Computed values

r²SCAN predicts that an In atom (bonded to 5 O; to 6 O without the defect; 2.61 Å from the defect) at an O vacancy (charge +2; the missing O was bonded to 3 In and 1 Zn; nearest metals In at 2.3 Å, In at 2.5 Å, In at 2.6 Å, In at 2.8 Å and Zn at 2.9 Å) in a-InZnO (In:Zn = 2:1) (remark: not checked against measurements; a learned potential made the glass; includes a lasting rearrangement of the glass; without the cell's charged background, about 0.2 eV higher per unit of positive charge; with the core hole its sign may differ) has an initial-state In 1s binding-energy shift (relative to its element's mean in the defect-free film) of 0.22 eV and an initial-state In 1s binding-energy shift (relative to the same atom without the defect) of -0.14 eV.

r²SCAN gives an In atom (bonded to 6 O; 3.90 Å from the defect) at interstitial H (charge -1; as H on metal; nearest metals In at 1.7 Å, In at 2.5 Å, In at 3.1 Å, In at 3.3 Å and In at 3.4 Å) in a-InZnO (In:Zn = 5:1) (remark: not checked against measurements; a learned potential made the glass; usually not the lowest form at this charge; includes a lasting rearrangement of the glass; without the cell's charged background, about 0.2 eV higher per unit of positive charge; with the core hole its sign may differ) an initial-state In 1s binding-energy shift (relative to its element's mean in the defect-free film) of -0.14 eV and an initial-state In 1s binding-energy shift (relative to the same atom without the defect) of -0.12 eV.

r²SCAN predicts that an In atom (bonded to 7 O; to 5 O without the defect; 2.57 Å from the defect) at interstitial H (charge +1; as a hydroxyl; nearest metals Ga at 2.4 Å, In at 2.6 Å, In at 2.7 Å, In at 2.9 Å and Ga at 3.1 Å) in a-InGaO (In:Ga = 1:2) (remark: not checked against measurements; a learned potential made the glass; without the cell's charged background, about 0.2 eV higher per unit of positive charge; with the core hole its sign may differ) has an initial-state In 1s binding-energy shift (relative to its element's mean in the defect-free film) of 0.17 eV and an initial-state In 1s binding-energy shift (relative to the same atom without the defect) of 0.11 eV.

r²SCAN predicts that an In atom (bonded to 5 O; 3.67 Å from the defect) at an O vacancy with one H 2.2 Å away (charge -1; as H on metal; the missing O was bonded to 2 In and 1 Zn; the metals nearest to the vacant site are In at 1.6 Å, Zn at 1.7 Å, In at 2.4 Å, Ga at 3.3 Å and In at 3.5 Å) in a-In–Ga–Zn–O with cation ratio In:Ga:Zn = 3:1:1 (remark: not checked against measurements; a learned potential made the glass; it may ionize in a larger cell; metals trap two of the electrons, and in HSE06 such forms are almost never as stable as charge +1; without the cell's charged background, about 0.2 eV higher per unit of positive charge; with the core hole its sign may differ) has an initial-state In 1s binding-energy shift (relative to its element's mean in the defect-free film) of -0.05 eV and an initial-state In 1s binding-energy shift (relative to the same atom without the defect) of 0.07 eV.